DFT results

scheelite-type ZnCaF4(001), 8.2-Å-thick slab by r2SCAN meta-GGA => CBM depth below vacuum 2.82 eV